Calculated properties

delafossite AgInO2 [R-3m], -0.5% biaxial strain in the (0001) plane
functional: DFT (PBEsol)
G_Hill: 31.53 GPa
polycrystalline Young's modulus (Hill): 87.42 GPa
C11: 176.9 GPa
C12: 76.93 GPa
C13: 92.32 GPa

WGe₂Ru [No. 225]
functional: PET-OMAD-S (machine-learned potential)
remark: without LO-TO splitting
highest phonon wavenumber at q = 0 (without LO–TO splitting): 208 cm⁻¹

MgGa₂GeN₄ [No. 82]
functional: PET-OMAD-S (machine-learned potential)
C44: 126.4 GPa
Hill-averaged Poisson ratio: 0.267
longitudinal wave speed cL in a polycrystal: 7.435 km/s
transverse elastic wave velocity in the polycrystal: 4.191 km/s
Debye temperature (elastic): 614.1 K

zinc-blende ZnSe [F-43m]
functional: DFT (PBEsol)
bulk elastic modulus: 66 GPa
experiment: bulk modulus 64 GPa

lutetium dihydride [No. 225], cell parameters taken from LaH₂
functional: DFT (PBE)
N(E) within ~0.2 eV of EF: 0.255 states/eV per atom
average band velocity magnitude at EF: 6.163 10⁵ m/s
G_Hill: 21.93 GPa
polycrystalline Young's modulus (Hill): 44.83 GPa
C11: 52.38 GPa
C12: -2.74 GPa

InAlNSb [R3m]
functional: SevenNet-l3i5 (machine-learned potential)
remark: without LO-TO splitting
highest phonon wavenumber at q = 0 (without LO–TO splitting): 601 cm⁻¹

rock-salt cadmium(II) oxide
functional: DFT (PBEsol)
remark: doubtful
N(E) within ~0.2 eV of EF: 0.046 states/eV per atom

Sb₂AlNAs₂ [No. 119], cell parameters taken from In₂AlNAs₂
functional: DFT (r2SCAN)
mean NN distance: 2.291 Å
⟨d⟩ from the Sb site to its 2 NNs: 2.183 Å